With r²SCAN+rVV10//rev-vdW-DF2, we obtain for the reaction Ir(acac)3(g) + 24 N2O(g) → Ir(s) + 15 CO2(g) + 21/2 H2(g) + 24 N2(g) (acac: acetylacetonate) (remark: this method missed its lab check, putting depositions too far uphill) an electronic reaction energy of -53.99 eV, a reaction free energy with each gas at 1 bar (200 °C) of -73.34 eV, a reaction free energy with each gas at 1 bar (300 °C) of -76.71 eV and a reaction free energy with each gas at 1 bar (400 °C) of -80.14 eV. Calculations on a defect pair of Ge on the Si site and C on the O site in α-quartz SiO₂ (charge -2, C1 symmetry, local vibrational mode: the only one, in a phonon gap) with HSE06 at r²SCAN's lattice (remark: its lab check passed, but had no case like this) yield a harmonic wavenumber of 995 cm-1.